When a surface Hf atom (bonded to 4 F and 4 O; 2.2 Å below the adsorbate-free surface's top heavy atom) beside intact adsorbed MoF6 on HfO2(-111) (monoclinic, fluorinated, F coverage 18.3 nm⁻²) (coverage 0.76 per nm²) is calculated with HSE06 ΔSCF on r2SCAN+rVV10 geometries (remark: its lab check passed, but had no case like this; the surface is metastable, as it has a lower form; its calibration, in a metal, may not carry over; a bond of the surface opens; less sure for a transition metal in a compound), the core-level Hf 4f7/2 binding energy (from the vacuum level of the adsorbate-free surface, calibrated to one measured line) is 24.94 eV.